{"compound": "3R-stacked bilayer MoSe2 (AbA BcB)", "system": "under a vertical pressure of 1 GPa, sites lettered from the bottom, anions in capitals", "method": "rev-vdW-DF2 with spin-orbit coupling", "remark": "not checked against measurements", "VB1–VB2 splitting at K [meV]": 76, "change in average atomic-site electrostatic potential from the bottom layer to the top layer [mV]": -64.4}
{"compound": "ethylcyclopentadienyl (EtCp) adlayer on Ir(211)", "system": "1.82 nm² cell", "method": "rev-vdW-DF2", "remark": "not checked against measurements; a forced packing, past saturation", "mean energy of formation per adsorbate from CH4(g) and H2(g) at 3.8 per nm² [eV]": 5.64, "mean energy of formation per adsorbate from CH4(g) and H2(g) at 4.4 per nm² [eV]": 5.96}
{"compound": "the reaction SiHF3* → SiHF2* + F* on Co/Si-terminated CoSi(100)", "method": "rev-vdW-DF2", "r(Si···F) of the scissile bond in the transition structure [Å]": 2.37, "magnitude of the imaginary vibrational wavenumber at the saddle point, slab kept rigid [cm^-1]": 34, "transition-state net Bader charge of the adsorbate [e]": -0.72, "zero-point energy correction to the forward activation energy [eV]": -0.03}
{"compound": "wurtzite GaN alloyed with Y at 41.7% of the cation sites", "system": "stress-free, one quasi-random Ga28Y20N48 cell, single domain", "method": "r2SCAN+rVV10", "remark": "this method missed its lab check", "piezoelectric strain coefficient d33 [pm/V]": 24.9, "piezoelectric strain coefficient d31 [pm/V]": -10.8, "piezoelectric strain coefficient d15 [pm/V]": -6.5, "thin-film piezoelectric coefficient d33,f along c, substrate-clamped [pm/V]": 11.20}
{"compound": "gas-phase oxidative addition of HCl to RhCl(PF3) to form RhHCl2(PF3)", "method": "PW6B95-D3(BJ)//ωB97X-D3(BJ)", "remark": "the same calculation in ωB97M-V missed its lab check on transition metals' reaction enthalpies", "enthalpy of reaction at 298 K [kJ/mol]": -111.9}
{"compound": "O interstitial in a stack of monoclinic HfO2(001) between two TaN(001) electrodes", "system": "3.4 Å inside the electrode from interface 1, 7.5×10¹³ per cm²", "method": "r2SCAN meta-GGA", "remark": "one site in one model; includes a wider rearrangement of the stack; only its sign was checked against measurements", "change in n-type Schottky barrier height, ΔSBH_n (positive with rising EWF) [eV]": -0.01}
{"compound": "amorphous SiO2 with 4.1 OH per nm²", "system": "reaction O-[C5H13O2Si]* + MoOCl4 → O-MoCl4(O[C5H13O2Si])* at a full inhibitor layer of trimethoxy(propyl)silane (bound by Si(nPr)(OMe)3 + H* → SiC5H13O2* + CH4O; 2.8 per nm²), less one molecule per cell,, 1.45 nm² cell", "method": "optB88-vdW//r2SCAN+rVV10", "remark": "not checked against measurements; one patch of a glass that a learned potential made; the slab has a lower form", "reaction energy with the products still adsorbed, referenced to the separated reactants [eV]": -0.21}
{"compound": "HfZrO4", "space_group": "Pc", "system": "Ge on Hf's site, polar orthorhombic phase, Hf and Zr in alternate (001) planes, charge +1, spin 1/2, about C1 symmetry, nucleus: O with 2 Hf at 2.05 to 2.13 Å and 1 Zr at 2.17 Å, 4.99 Å from the atom with the most spin", "method": "r2SCAN on HSE06 geometries", "¹⁷O CQ [MHz]": 0.85, "N↑ − N↓ in the atom's Voronoi cell [electrons]": 0.028}
{"compound": "unimolecular decomposition SiHFBrI⁻ → Br + SiHFI⁻ in vacuum", "method": "ωB97M-V//ωB97X-D3(BJ)", "remark": "not checked against measurements", "energy of dissociation at 0 K [eV]": 2.43}
{"compound": "zincblende ZnS", "space_group": "F-43m, cubic", "system": "(H_i–Na_Zn) defect complex, charge 0, C3v symmetry, local vibrational mode: the highest of 8, mainly a stretch of S-H", "method": "HSE06 at r2SCAN's lattice", "harmonic wavenumber for a supercell of 64 lattice sites with single-k-point sampling [cm^-1]": 2662}
{"compound": "initially bare amorphous InGaZnO4, after adsorbing 6.0 HBr per nm²", "system": "1.16 nm² cell", "method": "r2SCAN+rVV10", "remark": "a rebuilt layer, which a real surface needn't reach; one patch of a glass that a learned potential made", "mean net atomic charge (Bader) of added H with 1 O neighbours [e]": 0.62, "mean H-O bond distance for added H coordinated to 1 O [Å]": 0.979}
{"compound": "α-Al2O3", "space_group": "R-3c, rhombohedral", "system": "(Mg_Al–F_O) defect complex, in its lowest form at each charge", "method": "HSEsol", "remark": "not checked against measurements", "lowest principal value of the force dipole tensor at defect charge q = 0 (positive when it dilates the crystal) [eV]": 5.7, "intermediate principal elastic dipole component, charge 0 (sign convention: positive = expansive) [eV]": 7.1, "largest principal value of the elastic dipole tensor in charge state 0 (positive for lattice expansion) [eV]": 10.1}
{"compound": "gaseous GeH2(NH2)2", "system": "name: diaminogermane", "method": "r2SCAN-D4//ωB97X-D3(BJ)", "remark": "not checked against measurements", "IP_vert [eV]": 9.10, "AIE [eV]": 8.32}
{"compound": "a free-standing (101) film of 6 cation layers cut from anatase (I41/amd) TiO2", "system": "bare", "method": "r2SCAN+rVV10", "remark": "not checked against measurements", "surface excess stress parallel to the cell edge of length 3.77 Å (positive values indicate tension) [N/m]": 2.34, "surface stress perpendicular to the 3.77 Å cell edge (tensile positive) [N/m]": 0.47, "magnitude of the shear component of the surface stress along the 3.77 Å axis [N/m]": 0.00}
{"compound": "rutile SnO2", "space_group": "P42/mnm, tetragonal", "system": "point defect Pt_Sn, neutral, 1e20 defects/cm³, averaged over directions", "method": "r2SCAN + T-matrix and Boltzmann transport", "remark": "this method missed its lab check", "LTC at 300 K with a 20 nm boundary MFP [W/mK]": 11.2, "LTC at 300 K with a 100 nm boundary MFP [W/mK]": 21.2, "LTC at 300 K with a 1000 nm boundary MFP [W/mK]": 33.3}
{"compound": "oxygen vacancy with incorporated sulfur near the interface between amorphous Al2O3 and the amorphous InGaZnO4 beneath it", "system": "0.7 Å into the amorphous InGaZnO4 from interface 2", "method": "HSE06 hybrid DFT", "remark": "one site in one model; a metastable level; a nearby site is lower; a lower state of another sort isn't counted; includes a wider rearrangement of the stack; an unsure charge correction; this method missed its lab check", "(+3/+2) charge transition level above the VBM of amorphous InGaZnO4 [eV]": 1.31}
{"compound": "polar orthorhombic (Pca21) HfO2 with Sc on 3.12% of the cation sites and F on 1.56% of the anion sites", "system": "stress-free, one quasi-random Hf31ScO63F cell, single domain, axis 1 the long one and 3 along the polarization as counted from fluorite", "method": "DFT-LDA", "remark": "not checked against measurements", "piezoelectric coefficient e33 [C m⁻²]": -1.41, "piezoelectric coefficient e31 [C m⁻²]": -1.25, "piezoelectric coefficient e32 [C m⁻²]": -1.34, "piezoelectric coefficient e15 [C m⁻²]": -0.17, "piezoelectric coefficient e24 [C m⁻²]": 0.68}
{"compound": "the aqueous cleavage of the Ge-Ge bond of Ge(GeH3)2F-GeH3 (a cluster model of germanium) by F⁻", "system": "3 further explicit waters, etchant at 1 mol/L, associative path", "method": "ωB97M-V/SMD//B3LYP-D4", "remark": "this method missed its lab check; no saddle was found, so a constrained structure stands in for it", "electronic energy of the first transition state (Ge-F bond formation) relative to the separated reactants [kJ/mol]": -30.9}
{"compound": "the gas-phase ligand exchange SiH3N(CH3)2 + AlH3 → SiH4 + AlH2(N(CH3)2)", "method": "ωB97M-V//ωB97X-D3(BJ)", "remark": "not checked against measurements", "enthalpy of reaction at 298 K [kJ/mol]": -54.0, "reaction Gibbs free energy (T = 100 °C, p = 1 bar) [kJ/mol]": -47.9, "reaction Gibbs free energy (T = 200 °C, p = 1 bar) [kJ/mol]": -46.5, "reaction Gibbs free energy (T = 300 °C, p = 1 bar) [kJ/mol]": -45.1, "reaction Gibbs free energy (T = 400 °C, p = 1 bar) [kJ/mol]": -43.7}
{"compound": "BaGe", "space_group": "Cmcm, orthorhombic", "system": "r2SCAN structure, axes c < a < b", "method": "r2SCAN meta-GGA", "product of bulk resistivity and electron mean free path for current along a, with constant mean free path [×10⁻¹⁶ Ω m²]": 74.5, "ρ₀λ product along b (constant mean free path approximation) [×10⁻¹⁶ Ω m²]": 230, "(ρ₀λ)_c, constant mean free path [×10⁻¹⁶ Ω m²]": 43.2, "resistivity scaling figure of merit ρλ (constant-λ approximation, from orientation-averaged σ) [×10⁻¹⁶ Ω m²]": 73.3}
{"compound": "fcc Rh(100) roughened by a compact island of about half a monolayer of its own atoms", "system": "116 Å² surface cell", "method": "PBEsol + Boltzmann transport", "remark": "the same calculation in r2SCAN missed its lab check", "1 − p, with p the Fuchs specularity parameter (0 for specular reflection)": 0.811, "thickness-normalized surface resistivity contribution, Δρ·t per surface, thick film [μΩ cm nm]": 5.44}
{"compound": "H–Si(100)(2×1) with one Si–H bond per dimer atom", "system": "band of the scissor of CH2 bonded to C and N (mixed with the antisymmetric deformation of CH3 bonded to C; antisymmetric deformation of CH3 bonded to N; 2 modes per cell) at the reacting site after the step Si-H* + Hf(NEtMe)4 → Si-Hf(NEtMe)3* + HNEtMe, 1.2 nm² cell", "method": "rev-vdW-DF2", "remark": "the product may have lower forms", "ω_harm (intensity-weighted mean) [cm^-1]": 1442}
{"compound": "O vacancy near the amorphous SiO2/amorphous InGaZnO4 interface (model 2)", "system": "5.2 Å into the amorphous InGaZnO4 from interface 1, at a site bonded to 1 Ga + 1 In + 2 Zn, Fermi level at the VBM of amorphous InGaZnO4, against O2 molecules", "method": "r2SCAN meta-GGA", "remark": "one site in one model; a nearby site is lower; a lower state of another sort isn't counted; not converged with the cell's size; a lower structure may be missing; not checked against measurements", "formation energy of the defect with charge q = +2 [eV]": 0.44}
{"compound": "MoO2Cl2 + SiF2 → MoO2(SiClF2)Cl (insertion, gas phase)", "method": "transition-state theory with Eckart tunneling on PBE0-D3(BJ)//ωB97X-D3(BJ)", "remark": "the same calculation in ωB97M-V missed its lab check on rates; a lower saddle may exist; may be far slower at low pressure", "decadic logarithm of the reaction rate constant in cm³ per molecule per second at 100 °C in the high-pressure limit": -14.1, "decadic logarithm of the reaction rate constant in cm³ per molecule per second at 200 °C in the high-pressure limit": -14.2, "decadic logarithm of the reaction rate constant in cm³ per molecule per second at 300 °C in the high-pressure limit": -14.3, "decadic logarithm of the reaction rate constant in cm³ per molecule per second at 400 °C in the high-pressure limit": -14.3}